Simulation summary

optB88-vdW//r²SCAN+rVV10 predicts that the reaction SiH2I2 → SiH2I* + I* (opening one of the surface's Si-Si bonds) on Si(100)-(2×1), with one H on each dimer atom (1.18 nm² cell) (remark: r2SCAN+rVV10 missed its lab check on barriers) has an Ea from the adsorbed state of 1.78 eV and a TS energy relative to separated reactants of 1.27 eV.

HSE06-D3(BJ)//r²SCAN+rVV10 predicts that GaCl3 adsorbed on a full inhibitor layer of (dimethylamino)trimethylsilane (bound by SiMe3(NMe2) + H* → SiC3H9* + C2H7N; 2.7 per nm²) on amorphous Al2O3 with 7.2 OH per nm² (1.11 nm² cell) (remark: not checked against measurements; one patch of a glass that a learned potential made; the slab has a lower form) has a ΔE_ads for the molecularly adsorbed state (negative = stable) of -1.37 eV.

RPBE predicts that a single Cu adatom at a close-packed step of Ta(110) (remark: the same calculation in r2SCAN+rVV10 missed its lab check on barriers) has an Ed on the upper terrace (hop mechanism) of 0.295 eV, an energy barrier for hops parallel to the step, at its lower edge of 0.312 eV, an energy barrier for an adatom at the upper step edge to hop down to the lower terrace of 0.494 eV, an EES (hopping), descent saddle relative to terrace saddle of 0.339 eV, a step-descent barrier by exchange, from the upper step edge of 1.026 eV and an additional step-edge barrier for exchange descent, taken as descent saddle energy minus terrace saddle energy of 0.870 eV.

r²SCAN+rVV10 gives the reaction MoO2(acac)2 → C10H13MoO6* + H* (by C-H scission; MoO2(acac)2 = bis(acetylacetonato)dioxomolybdenum) at a full inhibitor layer of (dimethylamino)trimethylsilane (bound by SiMe3(NMe2) → SiC5H14N* + ½ H2; 2.0 per nm²), less one molecule per cell, on bare Mo(110) (1.54 nm² cell) a reacting C–H bond distance at the saddle point of 1.47 angstrom, a reacting H–Mo bond distance at the saddle point of 1.81 angstrom and a reacting C–Mo bond distance at the saddle point of 2.35 angstrom.

DFT-r2SCAN predicts that a Si dangling bond (Si₂Ge back-bonds) near the interface of HfO2/SiO2 with Si0.5Ge0.5(001) strained to the Si lattice (0.5 Å into the Si0.5Ge0.5 from interface 1, the upper (001) face of Si0.5Ge0.5 against SiO2, total charge 0, reaction: Si• + H2 → Si-H + H) (remark: one path at one site in one model; the bonds that change differ from those named; the released atom ends up bonded, not free; only H's modes are counted; the same calculation in HSE06 missed its lab check) has a change in forward barrier height due to zero-point energy, for hydrogen of -0.144 eV, a zero-point energy contribution to the forward reaction barrier for deuterium of -0.102 eV, a ZPE correction to the reverse activation energy (H) of -0.169 eV, a zero-point correction to the reverse barrier with deuterium of -0.120 eV, a zero-point vibrational energy (ZPVE) correction to the energy of reaction, with H of 0.025 eV and a zero-point vibrational energy (ZPVE) correction to the energy of reaction, deuterium case of 0.018 eV.

ωB97M-V//ωB97X-D3(BJ) gives the gas-phase dissociation HfCp2(NH2)⁺ → HfCp2 + NH2⁺ (remark: not checked against measurements; a ground state's spin is unsure) an E_diss at 0 K of 10.47 eV.

DFT-HSE06 predicts that the point defect Ru_{Hf} in baddeleyite-type HfO2 (charge -1, spin 1/2, about C1 symmetry, nucleus: O with 3 Hf at 2.12 to 2.24 Å and 1 Ru at 2.18 Å, 2.18 Å from the atom with the most spin) has a ¹⁷O isotropic hyperfine coupling constant of -10.2 MHz, a uniaxial hyperfine constant b of the oxygen-17 nucleus (A∥ = a + 2b) of -3.78 MHz, a ¹⁷O quadrupole coupling constant of -2.08 MHz, an EFG asymmetry parameter η of 0.40, a spin-up minus spin-down electron count in the atom's Voronoi cell of 0.019 electrons and a s-projected spin magnetization within the atom's PAW sphere of 0.001 electrons.

r²SCAN+rVV10 gives the reaction BH3(g) → BH2* + H* (dissociative adsorption; BH2 goes to the C atom and H to the Si atom) at two bonded surface atoms (bare Si and bare C) on otherwise H-covered 4H-SiC(11-20) (1.07 nm² cell) an interatomic distance of the newly created B-C bond in the reaction product of 1.55 angstrom and an interatomic distance of the newly created H-Si bond in the reaction product of 1.49 angstrom.